Computed values

DFT (r2SCAN) gives a neutral Cu self-interstitial in Sc4ZrCu (space group P4/mmm, No. 123) (24-atom simulation cell, with respect to the elemental phases) a formation energy of 0.6 eV.
DFT (PBEsol) predicts that an Al substitutional on Mg (11-fold site) in Mg4Ag2Cu (space group R-3m, No. 166) (on 1 of 16 sublattice sites) has a substitution energy of 0.0 eV.
DFT-LDA gives a neutral In-on-Se antisite in Zr4InC2Se (space group P-6m2) (32-atom cell, from the pure elements) (remark: doubtful: it includes the strain energy of another functional's geometry) a formation energy of 3.6 eV.
DFT (PBEsol) predicts that Cd substituting for Mg (site 1 of 2) in Mg3Pt12Ge (space group P4/mmm) (1 in 6) has a substitution energy of 1.6 eV.
hybrid DFT (HSE06) gives the CsRbPb2Bi2 (010) surface (space group Imm2, No. 44) (slab thickness = 7.0 Å) a mean distance to the nearest neighbour of 3.383 Å, a distance between the film's outermost nuclei of 6.068 Å and a shortest distance between two atoms of 3.034 Å.
DFT (PBEsol) gives the Au2Cu (010) surface (space group Pnma, No. 62) (slab thickness = 8.0 Å) (remark: doubtful: the k-mesh, or the interpolation on it, may be too coarse) a work function of 5.0 eV.
DFT (PBEsol) predicts that BaCu2In (space group P63/mmc, No. 194) has a formation energy of -0.1 eV/atom.
r2SCAN+SOC gives a Cl substitutional on Se in Ba2AuSe (space group Cmcm, No. 63) (on 1 of 8 sublattice sites) a density of states within about 0.4 eV of the Fermi level of 0.568 states/eV per atom.
r2SCAN+SOC gives the (11-20) surface of Sc4GaGeC2 (space group P-6m2) (8.2 Å film) (remark: doubtful) a density of states within about 0.2 eV of the Fermi level of 0.310 states/eV per atom.
r2SCAN+D3(BJ) predicts that a Cl substitutional on Te in Sr2TeI2 (space group P-3m1, No. 164) (on 1 of 7 sublattice sites) has a lattice constant a of 4.701 Å, a lattice constant c of 10.84 Å, a mean distance from the doped site to its 6 nearest neighbours of 3.341 Å and a change in volume per atom of -1.665 %.
hybrid DFT (HSE06) gives a neutral vacant Ga site (site 2 of 3) in InGa6P7 (space group P1, No. 1) (supercell of 28 atoms) (remark: doubtful: the moment doesn't fit the electron count, so bands are partly filled on this k-mesh) a calculated widest gap near the Fermi level of 1.246 eV, a calculated gap between filled and empty levels of 0.000 eV, a net spin moment of the cell of 1.75 μB and a largest spin moment on one atom of 0.430 μB.
DFT (PBEsol) predicts that Nb2MnSi2 (space group P4/mbm, No. 127) (remark: not the ground state) has a transverse speed of sound in a polycrystal of 4.141 km/s and an elastic Debye temperature of 561.9 K.